First-principles data

Formula & Case & Method & Remark & Result \\
\hline
F-covered amorphous SiO₂ (4.1 F atoms/nm²) & etch step (*O)SiF3 + Cl2(g) → *OCl + SiClF3(g) (Cl2 breaking the last Si-O back bond; once the site has reacted with 1 HF), initial bond lengths at one Si site: Si–F 1.56, 1.56, 1.57 Å, Si–O 1.60 Å, cell area 1.45 nm² & HSE06-D3(BJ)//r2SCAN+rVV10 with a ωB97M-V cluster correction & not checked against measurements; one patch of a glass that a learned potential made; one site of one small amorphous model; the surface is metastable, as it has a lower form & adsorption energy before reaction (negative if bound) -0.21 eV; ΔE_r from isolated reactants to desorbed products 1.46 eV; energy of the adsorbed products relative to the separated reactants, before desorption 1.09 eV; E_des of the gaseous product 0.37 eV \\
β-Si3N4(0001) with 6.0 NH2 and 6.0 NH per nm² & etch step (*N)2(*NH)Si(OH) + HCl(g) → (*N)2(*NH)SiCl + H2O(g) (HCl replacing OH), 1.50 nm² cell & r2SCAN+rVV10 & not checked against measurements; a proton is already shared or passed in the adsorbed state & reactant adsorption energy (negative if bound) -1.02 eV \\
4H-SiC(0001):H (1 H per top Si) & etch step (*C)3Si• + NF3(g) → (*C)3SiF + NF2(g) (the dangling bond taking F from NF3), 0.98 nm² surface cell & HSE06-D3(BJ)//r2SCAN+rVV10 & not checked against measurements; on the hexagonally stacked one of this polytype's two terraces & reactant adsorption energy (negative if bound) -0.13 eV; relative energy of the separated products (separated reactants = 0) -4.07 eV; reaction energy ΔE_r (free reactants to adsorbed products, desorption excluded) -4.18 eV; desorption energy of the gas-phase product 0.11 eV \\
Br-terminated Si(100)-(2×1) (one Br per dimer atom) & etch step (*Si)2(*SiBr)SiBr + H2O(g) → (*Si)2(*SiBr)Si(OH) + HBr(g) (H2O replacing Br), 1.18 nm² surface cell & HSE06-D3(BJ)//r2SCAN+rVV10 & not checked against measurements & reactant adsorption energy (negative if bound) -0.25 eV; relative energy of the separated products (separated reactants = 0) 0.30 eV; reaction energy ΔE_r (free reactants to adsorbed products, desorption excluded) -0.02 eV; desorption energy of the gas-phase product 0.32 eV \\
hydroxylated m-HfO₂(1̄11) (2.3 terminal OH nm⁻², 2.3 bridging OH nm⁻²) & reaction O-GaMe2* + H2O → O-GaMe(OH)* + CH4 (co-reactant's ligand exchange; following O-H* + GaMe3 → O-GaMe2* + CH4; the grafted Ga is bonded to one O and one OH of the surface), 1.31 nm² supercell & HSE06-D3(BJ)//r2SCAN+rVV10 & not checked against measurements & reactant adsorption energy (negative if bound) -1.34 eV; ΔE from infinitely separated reactants to infinitely separated products -1.59 eV; energy of reaction with all products still adsorbed, relative to the isolated reactants -1.89 eV; gaseous product desorption energy 0.30 eV \\
otherwise adsorbate-free InSb(110) surface & reaction H2(g) + Cl* → H* + HCl(g) (exchange with a surface group; the molecule's H atom bonds to the surface group's Cl atom, and the rest of the molecule stays on the surface) at a surface In atom, H on an adjacent Sb, 1.80 nm² surface cell & ωB97M-V//r2SCAN+rVV10 & not checked against measurements & adsorption energy before reaction (negative if bound) -0.13 eV; reaction energy after desorption of the gaseous product, relative to the separated reactants 1.23 eV; E(adsorbed products) − E(separated reactants), before desorption 0.77 eV; product desorption energy 0.46 eV \\
a-Al₂O₃ with 7.2 OH/nm² & reaction O-H* + TiCl4 → O-TiCl3* + HCl (first ligand exchange), 1.11 nm² surface cell & ωB97M-V//r2SCAN+rVV10 & not checked against measurements; one patch of a glass that a learned potential made & adsorption energy before reaction (negative if bound) -1.71 eV \\
clean GaAs(111)B-2×2 & reaction GaCl3(g) → GaCl2* + Cl* (dissociative adsorption) at two atoms of one trimer (bare As and bare As), 1.66 nm² cell & rev-vdW-DF2//r2SCAN+rVV10 & not checked against measurements & adsorption energy before reaction (negative if bound) -0.78 eV; ΔE_rxn from the separated reactants to the product -0.35 eV \\
fluorinated w-ZnO(101̄0) (11.9 F/nm²) & ligand transfer F* + SnCl2 → Cl* + SnFCl, which hands Cl to a top Zn atom (originally bonded to 4 F and 1 O), 1.34 nm² surface cell & RPBE//r2SCAN+rVV10 & not checked against measurements; the surface is metastable, as it has a lower form & adsorption energy before reaction (negative if bound) 0.09 eV; ΔE_r from isolated reactants to desorbed products -0.14 eV; energy of the adsorbed products relative to the separated reactants, before desorption -0.35 eV; E_des of the gaseous product 0.21 eV \\
H-covered InN(000-1) & reaction SiH2(g) + H* → SiH3* (insertion in a surface bond) at a surface N atom, H on three top atoms in four, 1.30 nm² cell & rev-vdW-DF2//r2SCAN+rVV10 & not checked against measurements; a structure isn't fully relaxed & adsorption energy before reaction (negative if bound) -3.48 eV; ΔE_rxn from the separated reactants to the product -2.99 eV \\
H-terminated Ge(100)-(2×1) with one H per dimer atom & reaction Ge-H* + ZnEt2 → Ge-Et* + ZnHEt (ligand's swap with surface hydrogen), 1.28 nm² surface cell & r2SCAN+rVV10 & not checked against measurements & adsorption energy before reaction (negative if bound) -0.58 eV; reaction energy after desorption of the gaseous product, relative to the separated reactants -0.21 eV; energy of reaction from isolated reactants to isolated products, at the best site identified -0.27 eV; E(adsorbed products) − E(separated reactants), before desorption -0.71 eV; product desorption energy 0.50 eV \\
hydroxylated anatase-phase TiO₂ (001), terminal OH site density 4.7 per nm² & reaction O-H* + Ti(C5Me5)(OMe)3 → O-Ti(C5Me5)(OMe)2* + MeOH (first ligand exchange), 1.28 nm² surface cell & rev-vdW-DF2//r2SCAN+rVV10 & not checked against measurements & adsorption energy before reaction (negative if bound) -1.22 eV; reaction energy after desorption of the gaseous product, relative to the separated reactants -0.37 eV; energy of reaction from isolated reactants to isolated products, at the best site identified -0.80 eV; E(adsorbed products) − E(separated reactants), before desorption -0.84 eV; product desorption energy 0.47 eV \\
clean AlAs(110) surface & reaction NH3(g) → NH2* + H* (dissociative adsorption; NH2 goes to the Al atom and H to the As atom) at two bonded surface atoms (bare Al and bare As), 1.36 nm² supercell & rev-vdW-DF2//r2SCAN+rVV10 & not checked against measurements & reactant adsorption energy (negative if bound) -1.61 eV; ΔE_rxn (separated reactants → product) -0.31 eV \\
hydroxylated β-Ga₂O₃ substrate, (010) face, OH site density 5.8 nm^-2 (terminal) and 5.8 nm^-2 (bridging) & reaction O-H* + Ga(NMe2)3 → O-Ga(NMe2)2* + HNMe2 (first ligand exchange), 1.37 nm² surface cell & HSE06-D3(BJ)//r2SCAN+rVV10 & not checked against measurements & adsorption energy before reaction (negative if bound) -1.87 eV; energy of reaction from isolated reactants to isolated products, at the best site identified -2.04 eV \\
LiF(100) & ligand transfer F* + SiH2Cl2 → Cl* + SiH2FCl, which hands Cl to a top Li atom (originally bonded to 5 F), 1.18 nm² surface cell & r2SCAN+rVV10 & not checked against measurements & adsorption energy before reaction (negative if bound) -0.35 eV; ΔE_r from isolated reactants to desorbed products -0.16 eV; energy of the adsorbed products relative to the separated reactants, before desorption -0.59 eV; E_des of the gaseous product 0.43 eV \\
H-covered AlN(0001̄) & reaction GeH4(g) + H* → GeH3* + H2(g) (exchange with a surface group; the molecule's Ge atom gives one of its own H atoms to the leaving group, and takes the surface's) at a surface N atom, H on three of every four top atoms, 1.00 nm² cell & r2SCAN+rVV10 & not checked against measurements & reactant adsorption energy (negative if bound) -0.31 eV; ΔE from infinitely separated reactants to infinitely separated products 0.01 eV; energy of reaction with all products still adsorbed, relative to the isolated reactants -0.09 eV; gaseous product desorption energy 0.10 eV \\
a-InGaZnO₄ (6.9 OH/nm²) & reaction O-H* + In(NMe2)3 → O-In(NMe2)2* + HNMe2 (first ligand exchange), 1.16 nm² supercell & RPBE//r2SCAN+rVV10 & not checked against measurements; one patch of a glass that a learned potential made & reactant adsorption energy (negative if bound) -0.08 eV; ΔE from infinitely separated reactants to infinitely separated products -0.12 eV; energy of reaction ΔE_r at the most favourable site studied (reactants and products both separated) -0.77 eV; energy of reaction with all products still adsorbed, relative to the isolated reactants 0.37 eV; gaseous product desorption energy -0.49 eV \\
H-terminated Ge(001)-(2×1) except at the reaction site & reaction SiH3Cl(g) → SiH3* + Cl* (dissociative adsorption; SiH3 goes to the Ge atom and Cl to the Sn atom) at the two atoms of one dimer (bare Ge and bare Sn), 2.56 nm² surface cell & HSE06-D3(BJ)//r2SCAN+rVV10 with a ωB97M-V cluster correction & not checked against measurements & adsorption energy before reaction (negative if bound) -0.64 eV; ΔE_rxn from the separated reactants to the product -1.56 eV \\
clean GaAs(110) surface & reaction AsH3(g) → AsH2* + H* (dissociative adsorption; AsH2 goes to the In atom and H to the As atom) at two bonded surface atoms (bare In and bare As), 1.35 nm² surface cell & ωB97M-V//r2SCAN+rVV10 & not checked against measurements & adsorption energy before reaction (negative if bound) -0.67 eV; ΔE_rxn from the separated reactants to the product -0.72 eV \\
otherwise H-terminated diamond (110) surface & reaction BH3(g) → BH2* + H* (dissociative adsorption) at two bonded surface atoms (bare C and bare C), 1.07 nm² surface cell & HSE06-D3(BJ)//r2SCAN+rVV10 & not checked against measurements & adsorption energy before reaction (negative if bound) -1.51 eV; ΔE_rxn from the separated reactants to the product -3.31 eV \\
bare α-MoO3(010) & ligand transfer O* + PF5 → O-PF4* + F*, which hands F to a top Mo atom (originally bonded to 6 O), 1.29 nm² cell & rev-vdW-DF2//r2SCAN+rVV10 & not checked against measurements; the slab may be too thin & adsorption energy before reaction (negative if bound) -0.18 eV \\
bare (111) facet of bixbyite-structured Sc₂O₃ & ligand transfer O* + SF4 → O-SF3* + F*, which hands F to a top Sc atom (originally bonded to 5 O), 1.67 nm² surface cell & ωB97M-V//r2SCAN+rVV10 & not checked against measurements & adsorption energy before reaction (negative if bound) -0.88 eV \\
fluorine-terminated bixbyite-type Y₂O₃(111) with a F surface density of 3.1 nm⁻² & ligand transfer F* + Si(CH3)4 → CH3* + SiF(CH3)3, which hands CH3 to a top Y atom (originally bonded to 3 O and 3 F), 1.94 nm² surface cell & HSE06-D3(BJ)//r2SCAN+rVV10 & not checked against measurements; the reagent may bind far more strongly at the surface's O & adsorption energy before reaction (negative if bound) -0.59 eV \\
hydroxylated monoclinic ZrO2(-111), with 2.3 terminal OH, 2.3 bridging OH and 2.3 H2O per nm² & etch step HBr(g) → Br (on 1 Zr) + H (on 1 O) (HBr splitting its H-Br bond, starting over Zr and O), 1.33 nm² cell & rev-vdW-DF2//r2SCAN+rVV10 & not checked against measurements & reactant adsorption energy (negative if bound) -0.37 eV; reaction energy ΔE_r (product relative to isolated reactants) -1.40 eV; ΔE of the same dissociation, separated reactants to lowest-energy product found, bonding not necessarily as in the equation -1.46 eV \\